DFT-r2SCAN run on SnAl2Ca5 [No. 140] finished: 3p-projected electron count per Al site in the occupied bands = 3.3, barycentre of the filled part of the Al 3p band referenced to the Fermi energy = -1.33 eV, 5s-projected electron count per Sn site in the occupied bands = 1.7, barycentre of the filled part of the Sn 5s band referenced to the Fermi energy = -7.04 eV, 5p-projected electron count per Sn site in the occupied bands = 4.3, barycentre of the filled part of the Sn 5p band referenced to the Fermi energy = -1.57 eV
DFT-r2SCAN run on Zn2MgCa2 [No. 71] finished: formation energy = -0.22 eV per atom
DFT-r2SCAN run on Ga2Sr3Ge3 [No. 63] finished: color coordinate L* = 74, a* coordinate in CIELAB color space = -1, CIE b* = -4, C* value in CIELAB color space = 4
DFT-r2SCAN run on Ag3Y2La [No. 123] finished: formation energy = -0.30 eV per atom
DFT-r2SCAN run on Mg2Sr2Ba3 [No. 166] finished: net magnetization = 0.00 Bohr magnetons per atom
r2SCAN+rVV10 run on C15H10N2OS [No. 2] finished: average Bader volume per C atom = 10.2 Å^3, average Bader volume per H atom = 6.4 Å^3, average Bader volume per O atom = 13.9 Å^3, average Bader volume per N atom = 19.3 Å^3, average Bader volume per S atom = 25.4 Å^3
DFT-r2SCAN run on Y12InGa6 [Im-3] finished: Vzz(Y) = 3.38 ×10²¹ V/m², EFG asymmetry parameter η at the Y site = 0.12, Vzz(In) = 0.00 ×10²¹ V/m², Vzz(Ga) = 2.90 ×10²¹ V/m², EFG asymmetry parameter η at the Ga site = 0.52, magnitude of e²qQ/h at the Ga site = 12.0 MHz
DFT-r2SCAN run on Tm5B2O6F9 [No. 15] (remark: 4f levels left out) finished: dE_g/dP = 63.9 meV/GPa, calculated dE_g/d ln V = -8.63 eV, calculated dE_g^dir/d ln V = -8.63 eV, bulk modulus of elasticity = 135 GPa